DFT results

Al(N(CH3)2)Cl2* → AlCl2* + N(CH3)2* on CoAl(110) (mixed Al/Co termination) by optB88-vdW//rev-vdW-DF2 (remark: the same calculation in rev-vdW-DF2 missed its lab check) -> transition-state energy relative to the adsorbed reactant 0.57 eV, E_TS − E(gas-phase reactant) -1.77 eV
clean (0001) surface of ruthenium, reaction HfCl4 → HfCl3* + Cl* at a full inhibitor layer of HCOOH (bound by HCOOH → CHO2* + ½ H2; 7.6 per nm²), less one molecule per cell,, 1.57 nm² cell, gas at 10 Pa by transition-state theory on rev-vdW-DF2//r2SCAN+rVV10 (remark: not checked against measurements; a lower path may exist; from a constrained structure, not a true saddle; the inhibitors move aside, over an unknown barrier; the top may be a constrained point on the way into the layer; with estimated vibrations) -> common logarithm of the forward reaction rate coefficient (per second, from the adsorbed state) at 250 °C -4.2
4H-carborundum, C-As pair (C(i)–As(Si)), 4H polytype, charge 0, spin 1/2, on the hexagonal site of Si, about Cs symmetry, nucleus: Si with 5 C at 1.91 to 2.10 Å, 1.98 Å from the atom with the most spin by r2SCAN on HSE06 geometries -> atomic spin population (Voronoi partitioning) -0.003 electrons
the gas-phase reaction Cu(C5Me5)2 → Cu(C5Me5) + C5Me5 by PBE0-D3(BJ) -> d_min(Cu-C) to the leaving ligand in the reactant 2.037 Å, r_max(Cu–C), leaving ligand, reactant 2.940 Å, total Mayer-Wiberg bond order to the leaving ligand 0.68, QTAIM charge of the leaving ligand in the reactant -0.27 e, vertical bond dissociation energy, electronic energy only 265 kJ mol⁻¹
monoclinic (P21/c) ZrO2 with Al on 6.25% of the cation sites and compensating vacancies on 1.56% of the O sites, clamped to the polar phase's (001) plane at -2% biaxial strain, in its own lowest orientation, one quasi-random Zr30Al2O63 cell by HSE06 on r2SCAN+rVV10 geometries (remark: not checked against measurements) -> highest occupied level relative to that of the polar Pca2_1 film, aligned at the anions -0.07 eV, conduction band minimum relative to that of the polar Pca21 film (aligned at the anions) -0.11 eV
amorphous Si3N4 with 4.3 F and 4.3 NH per nm², etch step (*N)SiF3 + HF(g) → *NH + SiF4(g) (HF breaking the last Si-N back bond; once the site has reacted with 2 HF), at the Si that starts bonded to F at 1.57, F at 1.58, F at 1.58 and N at 1.67 Å, whose 1.67 Å bond breaks, 1.16 nm² cell by r2SCAN+rVV10 (remark: its edge-sharing tetrahedra may be unusually reactive; one patch of a glass that a learned potential made; one site of one small amorphous model; the surface is metastable, as it has a lower form) -> vibrational zero-point energy of the separated products relative to that of the separated reactants 0.08 eV
AlCl₃/W(110) adsorption system by detailed balance with unit sticking on RPBE//rev-vdW-DF2 (remark: the same calculation in rev-vdW-DF2 missed its lab check on binding energies; some starts fell apart, so it may be short-lived) -> log10(k_d/s⁻¹) for desorption at 200 °C 1.9, log10(k_d/s⁻¹) for desorption at 300 °C 4.3, log10(k_d/s⁻¹) for desorption at 400 °C 6.0
the reaction Rh(Me-amd)(CO)* → Rh(Me-amd)* + CO* on Al/Rh-terminated RhAl(110), Me-amd: N,N'-dimethylacetamidinate by r2SCAN+rVV10//rev-vdW-DF2 (remark: the same calculation in rev-vdW-DF2 missed its lab check) -> transition-state energy relative to the adsorbed reactant 0.82 eV
OH⁻ formation from gaseous GaCl2(OH) by electron-induced ion-pair dissociation, leaving GaCl2⁺ by r2SCAN-D4//ωB97X-D3(BJ) (remark: not checked against measurements) -> 0 K thermochemical limit for the reaction 10.74 eV
gaseous AlH2⁻, singlet, anion of: aluminium dihydride by ωB97X-D3(BJ) -> ZPE 0.234 eV
In-Ga-Zn oxide (amorphous, 1:4:1 metal atomic ratio), Ga atom (bonded to 5 O; 3.67 Å from the defect) at an O vacancy (charge 0; the missing O was bonded to 1 In and 2 Ga; nearest metals Ga at 1.3 Å, Ga at 1.7 Å, In at 2.5 Å, Ga at 3.1 Å and Ga at 3.4 Å) by DFT (r2SCAN) (remark: such values missed their lab check; a learned potential made the glass) -> gallium-71 quadrupolar coupling C_Q -17.5 MHz, EFG asymmetry parameter η 0.76
α-quartz silicon(IV) oxide [#154], F-As pair (F(O)–As(Si)), charge +1, spin 1/2, about C1 symmetry, nucleus: As with 3 O at 1.69 to 1.72 Å, part of the defect and with the most spin by r2SCAN on HSE06 geometries (remark: this charge is never the stable one) -> ⁷⁵As NQCC -42.1 MHz, atomic spin population (Voronoi partitioning) 0.385 electrons